[rev-vdW-DF2//r²SCAN+rVV10] bare W(110), reaction HfCl4 → HfCl3* + Cl* at a full inhibitor layer of bis(dimethylamino)dimethylsilane (bound by SiMe2(NMe2)2 → SiC4H12N* + C2H6N*; 1.3 per nm²), 1.48 nm² cell (remark: not checked against measurements; the inhibitors move aside, over an unknown barrier; the top may be a constrained point on the way into the layer): apparent barrier (transition state vs. separated reactants) = -0.11 eV, inhibitor-induced shift in transition-state energy (inhibited minus uninhibited surface, each at its best site) = 2.51 eV
[r²SCAN+rVV10] a-SiO2 (4.1 OH/nm²), reaction O-H* + Ru(EtCp)2 → O-Ru(EtCp)* + EtCpH (Ru(EtCp)2 = bis(ethylcyclopentadienyl)ruthenium) at a full inhibitor layer of bis(dimethylamino)dimethylsilane (bound by SiMe2(NMe2)2 + H* → SiC4H12N* + C2H7N; 2.1 per nm²), simulation cell cross-section 1.45 nm² (remark: not checked against measurements; one patch of a glass that a learned potential made; the slab has a lower form): apparent barrier (transition state vs. separated reactants) = 2.27 eV, activation barrier from the adsorbed state = 3.06 eV, reaction energy with the products still adsorbed, referenced to the separated reactants = 1.63 eV, E(separated products) − E(separated reactants) = 2.26 eV